Calculated properties

According to DFT (r2SCAN), VPtAl (space group F-43m) has a density ρ of 9.05 g cm⁻³, a decomposition energy (negative if stable) of 181 meV/atom and a cohesive energy per atom of 5.28 eV atom⁻¹.

According to DFT (r2SCAN), Fe4GeAs3Te4 (space group P1) has a density ρ of 7.90 g cm⁻³, a decomposition energy (negative if stable) of 63 meV/atom, a cohesive energy per atom of 3.41 eV atom⁻¹ and a total DOS at the Fermi energy of 0.02 per eV per atom.

At the DFT (r2SCAN) level, TiRe4N3 (space group P-6m2) shows a density ρ of 15.84 g cm⁻³, a decomposition energy (negative if stable) of 53 meV/atom, a cohesive energy per atom of 6.67 eV atom⁻¹ and a total DOS at the Fermi energy of 0.23 per eV per atom.

At the r²SCAN+U level, Ba4CaLaFe6O16 (space group P4/mmm) shows a density ρ of 5.95 g cm⁻³, a decomposition energy (negative if stable) of 13 meV/atom and a total DOS at the Fermi energy of 0.20 per eV per atom.

At the r²SCAN+rVV10 level, Na4Mg2Sn6B9N9Se16 (space group P-6m2) shows a density ρ of 4.23 g cm⁻³, a decomposition energy (negative if stable) of 43 meV/atom and a cohesive energy per atom of 4.74 eV atom⁻¹.

According to r²SCAN+rVV10, Y9Bi2RuSe6 (space group R-3) has a density ρ of 6.47 g cm⁻³, a decomposition energy (negative if stable) of 59 meV/atom, a cohesive energy per atom of 5.34 eV atom⁻¹ and a total DOS at the Fermi energy of 0.37 per eV per atom.

At the r²SCAN+rVV10 level, ScZr5ZnSb (space group C2) shows a density ρ of 6.43 g cm⁻³, a decomposition energy (negative if stable) of 75 meV/atom, a cohesive energy per atom of 5.17 eV atom⁻¹ and a total DOS at the Fermi energy of 0.89 per eV per atom.

At the DFT (r2SCAN) level, Nb2Fe2GeSi (space group Pmc21) shows a density ρ of 7.70 g cm⁻³, a decomposition energy (negative if stable) of 6 meV/atom, a cohesive energy per atom of 5.58 eV atom⁻¹ and a total DOS at the Fermi energy of 0.51 per eV per atom.

At the DFT (r2SCAN) level, KNi10Ge5 (space group P4/m) shows a density ρ of 7.57 g cm⁻³, a decomposition energy (negative if stable) of 115 meV/atom, a cohesive energy per atom of 4.32 eV atom⁻¹ and a total DOS at the Fermi energy of 0.48 per eV per atom.

According to r²SCAN+rVV10, Sr3LaAsTe2Se (space group R3m) has a density ρ of 5.05 g cm⁻³, a decomposition energy (negative if stable) of 49 meV/atom and a cohesive energy per atom of 4.63 eV atom⁻¹.

According to r²SCAN+D4, Li2VO3(OH) (space group P21) has a density ρ of 2.65 g cm⁻³ and a decomposition energy (negative if stable) of 37 meV/atom.

At the r²SCAN+rVV10 level, BaLa3Ga4 (space group Pmmm) shows a density ρ of 5.78 g cm⁻³, a decomposition energy (negative if stable) of 46 meV/atom, a cohesive energy per atom of 3.99 eV atom⁻¹ and a total DOS at the Fermi energy of 0.69 per eV per atom.

At the r²SCAN+rVV10 level, BaPbZr2S6 (space group P21/m) shows a density ρ of 4.95 g cm⁻³ and a cohesive energy per atom of 5.29 eV atom⁻¹.

According to DFT (r2SCAN), LaHf2N3 (space group P63mc) has a density ρ of 11.15 g cm⁻³, a decomposition energy (negative if stable) of 75 meV/atom, a cohesive energy per atom of 6.94 eV atom⁻¹ and a total DOS at the Fermi energy of 0.25 per eV per atom.

At the DFT (r2SCAN) level, MgSi16O32 (space group P2/m) shows a density ρ of 1.98 g cm⁻³, a decomposition energy (negative if stable) of 87 meV/atom and a cohesive energy per atom of 6.32 eV atom⁻¹.

According to DFT (r2SCAN), YAg3Sc2S6 (space group P31m) has a density ρ of 4.45 g cm⁻³, a decomposition energy (negative if stable) of 10 meV/atom and a cohesive energy per atom of 4.66 eV atom⁻¹.

At the DFT (r2SCAN) level, CeAl3 (cerium trialuminide) (space group Pm-3m) shows a density ρ of 4.49 g cm⁻³, a decomposition energy (negative if stable) of 100 meV/atom, a cohesive energy per atom of 4.04 eV atom⁻¹ and a total DOS at the Fermi energy of 1.00 per eV per atom. Experimentally, CeAl3 (P63/mmc) has a density of 4.297 g/cm³ (X-ray density).

At the r²SCAN+rVV10 level, MgIn2S4 (magnesium thioindate) (space group Fd-3m) shows a density ρ of 4.07 g cm⁻³, a decomposition energy (negative if stable) of -10 meV/atom and a cohesive energy per atom of 3.83 eV atom⁻¹. In experiments on it, the density is 4.132 g/cm³ (spinel, X-ray density).

According to DFT (r2SCAN), Bi2Sn2O7 (space group P41212) has a density ρ of 8.37 g cm⁻³, a decomposition energy (negative if stable) of 14 meV/atom and a cohesive energy per atom of 4.44 eV atom⁻¹.

At the r²SCAN+rVV10 level, AuAlF8 (space group P-1) shows a density ρ of 5.01 g cm⁻³, a decomposition energy (negative if stable) of 10 meV/atom and a cohesive energy per atom of 3.60 eV atom⁻¹.

According to DFT (r2SCAN), Lu15W8TcO48 (space group P2) has a density ρ of 9.70 g cm⁻³ and a cohesive energy per atom of 6.94 eV atom⁻¹.

According to revTPSS, Sr4Sb2O (space group I-42d) has a density ρ of 3.54 g cm⁻³.

According to r²SCAN+rVV10, AgGa6Br6Cl5 (space group P1) has a density ρ of 3.92 g cm⁻³, a decomposition energy (negative if stable) of 57 meV/atom and a cohesive energy per atom of 2.92 eV atom⁻¹.

According to DFT (r2SCAN), TiIr2 (space group Cmcm) has a density ρ of 16.29 g cm⁻³, a decomposition energy (negative if stable) of 226 meV/atom, a cohesive energy per atom of 6.92 eV atom⁻¹ and a total DOS at the Fermi energy of 0.94 per eV per atom.